r2SCAN predicts that Sc3Li2Zn (space group P4/mmm) has a volume per atom of 20.3 Å^3/atom.